| Compound | Space group | System | Theory | Remark | Result |
|---|---|---|---|---|---|
| orthorhombic Cd2HgSTe2 | Imm2 | (0 1 0) slab, d_slab = 8.9 Å | r2SCAN+rVV10 | - | conduction band minimum below the vacuum level 4.5 eV |
| orthorhombic AlGa2Sb3 | Imm2 | (1 0 0) slab, d_slab = 6.5 Å | rVV10 | doubtful: the gap is so narrow that the bands may be crossed or inverted | calculated electronic band gap 0.1 eV |